The (100) surface of BaAg4Sb2 in P42/mnm (12.7 Å film) was studied in HISS (remark: doubtful: it includes the strain energy of another functional's geometry), where its surface formation energy equals 0.58 J/m2.
A neutral Si-on-Sn antisite in SnSi5 in Cmc21 (36-atom cell, Si-rich) was studied in HSE06 hybrid DFT (remark: doubtful: it includes the strain energy of another functional's geometry), where its E_f equals 0.71 eV.